DFT results

- LiAlSiO4 (Pc): DFT-r2SCAN r2SCAN electronic dielectric constant 2.44
- cesium aluminum molybdate (P-3m1): DFT-HSE06 computed band gap 5.59 eV
- I2 S1 V2 (I4mm): r²SCAN+rVV10 maximum altermagnetic spin splitting 0.78 eV, mean altermagnetic spin-splitting energy ⟨ΔE⟩ 0.279 eV, E(lowest non-altermagnetic order) − E(lowest altermagnetic order) 0.6 meV per magnetic atom
- NaHfON (P21/m): r²SCAN+rVV10 computed minimum direct energy gap 3.48 eV
- B4 Ca1 Pt6 (P-3m1): DFT-r2SCAN magnetic moment 0.00 μB per atom
- RbVS2 (C2/c): r²SCAN+rVV10 ρ_calc 3.13 g/cc, energy above the lowest-energy combination of other phases 77 meV/atom, cohesive energy 4.28 eV per atom
- Cd1 Mn1 O3 (R-3): DFT-PBE ρ_calc 6.18 g/cc, energy above the lowest-energy combination of other phases 22 meV/atom, cohesive energy 4.26 eV per atom
- Ag1 Au2 K3 Sb2 (C2/m): DFT-r2SCAN V/N 30.7 Å³ per atom